Simulation summary

Q: What does PBE+D3(BJ) give for BiTe [P-3m1] (-3% biaxial strain in the (0001) plane, other dimensions held)?
A: The nearest-neighbor distance averaged over all atoms is 3.058 Å, the minimum first-shell distance around Te is 3.033 Å and the distance from Te to its farthest first-shell neighbor is 3.383 Å.

Q: What does PBE give for L12 FeNi₃ ((001)-plane biaxial strain: +2%, cell clamped out of plane)?
A: The nearest-neighbor distance averaged over all atoms is 2.531 Å, the minimum first-shell distance around Ni is 2.531 Å and the distance from Ni to its farthest first-shell neighbor is 2.556 Å.

Task: estimate the PBEsol result for CdSeTeZn [R3m] (sheared by +3.6% between the [11̄00] and [0001] axes).
Answer: nearest-neighbor distance averaged over all atoms 2.536 Å, minimum first-shell distance around Te 2.626 Å and distance from Te to its farthest first-shell neighbor 2.804 Å

Q: What does PBEsol give for Cr₃N₆Nb₂W [Cmmm] (at the lattice parameters of Ti₃Nb₂WN₆)?
A: The nearest-neighbor distance averaged over all atoms is 2.135 Å and the avg. NN distance at the Cr site (6 neighbors) is 2.142 Å.

Q: What does PBEsol give for AgCo₃ [Imm2] (sheared by +3% between the [001] and [010] axes)?
A: The nearest-neighbor distance averaged over all atoms is 2.424 Å, the minimum first-shell distance around Ag is 2.566 Å and the distance from Ag to its farthest first-shell neighbor is 2.765 Å.

Task: estimate the PBE result for Cr3Si-type PtV₃ (uniaxial [001] strain of +3%, laterally clamped).
Answer: nearest-neighbor distance averaged over all atoms 2.484 Å, minimum first-shell distance around V 2.382 Å and distance from V to its farthest first-shell neighbor 3.014 Å

Task: estimate the PBE result for Co₂GdSi₂ [I4/mmm] (uniaxial [001] strain of +2.4%, laterally clamped).
Answer: nearest-neighbor distance averaged over all atoms 2.440 Å, minimum first-shell distance around Gd 3.050 Å and distance from Gd to its farthest first-shell neighbor 3.178 Å

Q: What does PBEsol give for In7NP6 [Imm2] (+3.6% shear strain between [010] and [001])?
A: The nearest-neighbor distance averaged over all atoms is 2.433 Å, the minimum first-shell distance around In is 2.184 Å and the distance from In to its farthest first-shell neighbor is 2.589 Å.

Q: What does PBEsol give for GeLi₂PbS₄ [I4̄] (at the lattice parameters of Li₂PbGeSe₄)?
A: The nearest-neighbor distance averaged over all atoms is 2.441 Å and the avg. NN distance at the S site (4 neighbors) is 2.623 Å.

Task: estimate the PBEsol result for In4GaP5 [Imm2] (+3% uniaxial strain along [001], other dimensions held).
Answer: nearest-neighbor distance averaged over all atoms 2.494 Å, minimum first-shell distance around In 2.552 Å and distance from In to its farthest first-shell neighbor 2.579 Å

Q: What does PBE give for a sheet of Ge2SSe (+1.2% biaxial strain in its plane)?
A: The nearest-neighbor distance averaged over all atoms is 2.470 Å, the z_max − z_min of the atomic positions is 2.489 Å, the minimum first-shell distance around Ge is 2.399 Å and the distance from Ge to its farthest first-shell neighbor is 2.638 Å.

Q: What does PBE give for GeSi5C6 [P3m1] (on the lattice of PbSi5C6)?
A: The nearest-neighbor distance averaged over all atoms is 1.959 Å and the avg. NN distance at the Ge site (4 neighbors) is 2.016 Å.